We ran r2SCAN+rVV10 on the band of the Si-O stretch of OH bonded to Al and Si (one mode per cell) at the reacting site after the step Al-O-H* + HfCl4 → Al-O-HfCl3* + HCl (earlier: AlMe3 monomer binds at O-H and loses Me as CH4, then H2O replaces the grafted group's Me with OH, releasing CH4 (twice)) on (101)-oriented alpha-cristobalite SiO2 with 4.9 Q3 Si-OH surface sites per nm² (1.6 nm² cell) (remark: the product may have lower forms) and found that its d_avg of the bonds involved in the stretching mode is 1.677 angstrom and its Cartesian spring constant between the bonded atoms along the internuclear axis is 18.3 eV/Å².